crystal	case	method	remark	result
Si–Ge bond oxidation in SiH2(GeH3)-GeH3 (SiGe cluster model) by aqueous Cl2	3 further explicit waters, etchant at 1 mol/L, one-step oxidation	ωB97M-V/C-PCM//B3LYP-D4	this method missed its lab check	free energy of the pre-reaction complex with respect to the isolated reactants at 25 °C 42.2 kJ/mol; ΔG‡ relative to separated reactants (Si-Cl and Ge-Cl forming, Si-Ge and Cl-Cl breaking, 25 °C) 131.5 kJ/mol; relative Gibbs energy of the post-reaction complex (25 °C, separated reactants as zero) -307.6 kJ/mol
dissociation of adsorbed Si3H8 into adsorbed SiH3SiH2SiH2 and H on PF3-precovered Co/Si-terminated CoSi(100) (4.3 PF3/nm²)	1.17 nm² cell	r2SCAN+rVV10//rev-vdW-DF2	not checked against measurements; an adsorbed state may be short-lived; the slab's lower magnetic state isn't used	ΔEr (each adsorbed species calculated separately) 0.00 eV
WF6 adsorbed on hydroxylated α-Al2O3(1-102), with 4.1 terminal OH and 4.1 bridging OH per nm²	coverage 0.82 per nm², intact	r2SCAN+rVV10	a bond of the surface opens	net QTAIM charge of the adsorbate -0.58 e; VL shift upon adsorption 0.42 eV
Sb_2 cluster on β-Si3N4(10-10) with 4.5 NH2 and 4.5 NH groups per nm²	lowest form found, unreacted with the surface	r2SCAN+rVV10	this method missed its lab check; may include a change of the surface itself	energy gain per atom on clustering of isolated adatoms (positive if clustering is favourable) 1.39 eV; detachment energy of one atom to an isolated adatom 2.79 eV; E_bind per atom, free-atom reference (positive = stable) 1.81 eV